First-principles data

Crystal, Space group, Theory, "Electrons per atom (filled shells, Ni 3d)", "Band centre from the Fermi level (filled shells, Ni 3d) [eV]", "Electrons per atom (filled shells, Ga 4s)", "Band centre from the Fermi level (filled shells, Ga 4s) [eV]", "Electrons per atom (filled shells, Ga 4p)", "Band centre from the Fermi level (filled shells, Ga 4p) [eV]"
Ni8Ga2Sb, C2/m, r2SCAN meta-GGA, 8.9, -1.87, 1.2, -7.68, 2.6, -4.31